DFT results

formula & symmetry & functional & remark & result \\
\hline
Y$_{2}$AlBN$_{4}$ & P-6m2, hexagonal & r²SCAN & - & density 3.882 g/cm³; mean distance to the nearest neighbour 1.871 Å; lattice constant a 3.713 Å; lattice constant c 9.731 Å; mean distance from the Y site to its 5 nearest neighbours 2.316 Å \\
Y$_{4}$IrNi$_{3}$ & I4/mmm, tetragonal & r²SCAN & - & density 7.763 g/cm³; mean distance to the nearest neighbour 2.920 Å; lattice constant a 4.779 Å; lattice constant c 27.12 Å; mean distance from the Ir site to its 8 nearest neighbours 2.936 Å \\
Zr$_{2}$Li$_{3}$Ga & Fmmm, orthorhombic & r²SCAN & - & density 4.239 g/cm³; mean distance to the nearest neighbour 2.688 Å; lattice constant a 5.584 Å; lattice constant b 9.321 Å; lattice constant c 16.44 Å; mean distance from the Li site to its 3 nearest neighbours 2.728 Å \\
W$_{5}$Cu & C2/m, monoclinic & r²SCAN & - & density 17.53 g/cm³; mean distance to the nearest neighbour 2.643 Å; lattice constant a 9.133 Å; lattice constant b 2.643 Å; lattice constant c 8.715 Å; β of the conventional cell 117.7 ° \\
Ba$_{2}$CdB$_{2}$O$_{6}$ & R-3m, rhombohedral & r²SCAN & - & density 5.591 g/cm³; mean distance to the nearest neighbour 1.724 Å; lattice constant a 5.472 Å; lattice constant c 17.34 Å; mean distance from the Cd site to its 6 nearest neighbours 2.296 Å \\
MgLi2SiSe4 & I-42m & PBEsol & - & density 3.408 g/cm³; mean distance to the nearest neighbour 2.383 Å; lattice constant a 5.672 Å; lattice constant c 11.58 Å; mean distance from the Li site to its 4 nearest neighbours 2.510 Å \\
Cr$_{2}$Ru$_{3}$Rh$_{3}$Hg$_{4}$ & Pmmm, orthorhombic & PBEsol & - & density 13.78 g/cm³; mean distance to the nearest neighbour 2.666 Å; lattice constant a 2.864 Å; lattice constant b 5.789 Å; lattice constant c 11.04 Å; mean distance from the Hg site to its 14 nearest neighbours 2.999 Å \\
Ni$_{2}$Co$_{3}$In$_{3}$ & P-62m, hexagonal & r²SCAN & - & density 8.714 g/cm³; mean distance to the nearest neighbour 2.507 Å; lattice constant a 5.995 Å; lattice constant c 3.910 Å; mean distance from the Ni site to its 9 nearest neighbours 2.611 Å \\
In4GeBi2Te & I-42m & r²SCAN & - & density 6.279 g/cm³; mean distance to the nearest neighbour 2.748 Å; lattice constant a 6.571 Å; lattice constant c 13.20 Å; mean distance from the Bi site to its 4 nearest neighbours 2.900 Å \\
Pb$_{3}$Se$_{4}$ & Pbam, orthorhombic & r²SCAN & - & density 7.274 g/cm³; mean distance to the nearest neighbour 2.847 Å; lattice constant a 8.273 Å; lattice constant b 12.15 Å; lattice constant c 4.259 Å; mean distance from the Se site to its first shell of neighbours 3.018 Å \\
TaMo$_{2}$ & Cmmm, orthorhombic & r²SCAN & - & density 12.62 g/cm³; mean distance to the nearest neighbour 2.750 Å; lattice constant a 4.534 Å; lattice constant b 13.56 Å; lattice constant c 3.194 Å; mean distance from the Mo site to its 8 nearest neighbours 2.766 Å \\
Ge$_{2}$TiSe$_{2}$Te$_{2}$ & C2/m, monoclinic & rev-vdW-DF2 & doubtful: the cell's symmetry or starting geometry may have kept it from a lower structure & density 5.242 g/cm³; mean distance to the nearest neighbour 2.532 Å; lattice constant a 11.94 Å; lattice constant b 3.584 Å; lattice constant c 10.17 Å; β of the conventional cell 118.0 ° \\